Calculated properties

beta-TeO₃ (ε_biax = -4.5% in the (0001) plane) was studied in HSE06@PBE, where its calculated minimum vertical band gap equals 2.715 eV.